DFT results

Task: estimate the PBEsol, with HSE06's band energies result for Al₂Te₄Zn (space group #82) (carriers: holes).
Answer: hole mobility along the highest-mobility axis (full matrix elements) 85 cm2/V·s, basal-plane hole mobility (tetragonal, trigonal or hexagonal crystal) 85 cm2/V·s, hole mobility parallel to the c axis of a uniaxial crystal 83 cm2/V·s, p-type weighted mobility μp(md*/m0)^(3/2) 59 cm2/V·s, momentum relaxation time τm for holes 33 fs and absolute value of the Seebeck coefficient S at p = 10¹⁸ cm⁻³ (p-type, same model) 450 μV K⁻¹

Task: estimate the PBEsol, with HSE06's band energies result for Cd2ZnS3 (space group Imm2) (remark: not converged).
Answer: hole mobility along the highest-mobility axis (full matrix elements) 43 cm2/V·s

Task: estimate the PBEsol, with HSE06's band energies result for CuMg2AlSe4 (space group I-4) (carriers: holes).
Answer: hole mobility along the highest-mobility axis (full matrix elements) 30 cm2/V·s, basal-plane hole mobility (tetragonal, trigonal or hexagonal crystal) 30 cm2/V·s, hole mobility parallel to the c axis of a uniaxial crystal 27 cm2/V·s, hole weighted mobility μw 49 cm2/V·s, momentum relaxation time τm for holes 23 fs and absolute value of the Seebeck coefficient S at p = 10¹⁸ cm⁻³ (p-type, same model) 530 μV K⁻¹

Q: What does PBEsol, with HSE06's band energies give for AlGa₂N₃ (space group #36) (carriers: holes)?
A: The hole mobility along the highest-mobility axis (full matrix elements) is 42 cm2/V·s, the p-type weighted mobility μp(md*/m0)^(3/2) is 160 cm2/V·s, the momentum relaxation time τm for holes is 40 fs, the absolute value of the Seebeck coefficient S at p = 10¹⁸ cm⁻³ (p-type, same model) is 600 μV K⁻¹, the acoustic scattering fraction of the p-type resistivity ρac/ρ (nearest 5%) is 40 % and the valence-band DOS mass m*_DOS based on HSE06 band energies is 2.51 mₑ.

Task: estimate the PBEsol, with HSE06's band energies result for B1 MgS (carriers: holes).
Answer: hole mobility along the highest-mobility axis (full matrix elements) 18 cm2/V·s, p-type weighted mobility μp(md*/m0)^(3/2) 55 cm2/V·s, momentum relaxation time τm for holes 12 fs, absolute value of the Seebeck coefficient S at p = 10¹⁸ cm⁻³ (p-type, same model) 550 μV K⁻¹, acoustic scattering fraction of the p-type resistivity ρac/ρ (nearest 5%) 15 % and valence-band DOS mass m*_DOS based on HSE06 band energies 2.12 mₑ

Q: What does PBEsol, with HSE06's band energies give for Ga₂Mg₂Se₃Te₂ (space group #164) (carriers: holes)?
A: The hole mobility along the highest-mobility axis (full matrix elements) is 70 cm2/V·s, the basal-plane μp is 70 cm2/V·s, the hole mobility parallel to the c axis of a uniaxial crystal is 17 cm2/V·s, the p-type weighted mobility μp(md*/m0)^(3/2) is 22 cm2/V·s, the momentum relaxation time τm for holes is 18 fs and the absolute value of the Seebeck coefficient S at p = 10¹⁸ cm⁻³ (p-type, same model) is 370 μV K⁻¹.

Task: estimate the PBEsol, with HSE06's band energies result for S₂Sc₂Se (space group #71) (carriers: holes).
Answer: hole mobility along the highest-mobility axis (full matrix elements) 190 cm2/V·s, p-type weighted mobility μp(md*/m0)^(3/2) 35 cm2/V·s, momentum relaxation time τm for holes 29 fs, absolute value of the Seebeck coefficient S at p = 10¹⁸ cm⁻³ (p-type, same model) 340 μV K⁻¹, acoustic scattering fraction of the p-type resistivity ρac/ρ (nearest 5%) 0.00 % and valence-band DOS mass m*_DOS based on HSE06 band energies 0.44 mₑ

Task: estimate the PBEsol, with HSE06's band energies result for HfS2 (space group P-3m1) (carriers: holes) (remark: not converged).
Answer: hole mobility along the highest-mobility axis (full matrix elements) 38 cm2/V·s and basal-plane hole mobility (tetragonal, trigonal or hexagonal crystal) 38 cm2/V·s